Computed values

GGA-PBEsol run on 1T-PdTe2, neutral hydrogen at an interstitial site (H_i), 27-atom cell finished: largest atomic shift in the host crystal = 0.350 angstrom
r²SCAN run on (100) SnGeSi surface (C2/m, monoclinic), 6.2 Å film, hydrogen-capped finished: ionization potential = 4.84 eV
SevenNet-l3i5 (machine-learned potential) run on B2PN (P-4m2, tetragonal) (remark: doubtful: it relaxed to a cell whose proportions differ from the given one's by over 8%) finished: bulk modulus B0 = 252 GPa
rev-vdW-DF2 run on WSeS (C2/m, monoclinic), two-dimensional structure, 3 layers finished: electron affinity χ = 3.99 eV
LDA run on Pb3ZrTi2O9 (Pmm2, orthorhombic), silver atom occupying a lead lattice site (Ag_Pb) (site 2 of 2), 1 in 6 finished: net spin magnetic moment per cell = 1 μB, maximum spin magnetic moment on a single atom = 0.329 μB
GGA-PBE run on (010) Ta2O5 surface (Pmmn, orthorhombic), 19.7 Å film finished: electron affinity χ = 4.53 eV [measured: Ta2O5 (phase not stated): electron affinity = 3.3 eV]
LDA run on ordered Ge0.1Si0.9 (R3m, rhombohedral), neutral germanium monovacancy (V_Ge), 40-atom cell finished: maximum spin magnetic moment on a single atom = 0.000 μB
GGA-PBEsol run on GaAl5N6 (P31m, trigonal), neutral nitrogen monovacancy (V_N) (site 2 of 3), 36-atom cell finished: net spin magnetic moment per cell = 0.998 μB, maximum spin magnetic moment on a single atom = 0.175 μB
GGA-PBEsol run on MoTe2, two-dimensional structure finished: near-Fermi-level density of states (DOS, window half-width ≈ 0.4 eV) = 0.292 states/eV per atom
PET-OMat-S (machine-learned potential) run on wurtzite SnC (P63mc, hexagonal), aluminum atom occupying a tin lattice site (Al_Sn), 1 in 18 finished: energy of substitution = -0.98 eV
GGA-PBEsol run on full-Heusler LiPd2Ge finished: near-Fermi-level density of states (DOS, window half-width ≈ 0.4 eV) = 0.460 states/eV per atom
PET-OMat-S (machine-learned potential) run on TiMnZnPb (Pmm2) finished: volume = 17.9 A^3/atom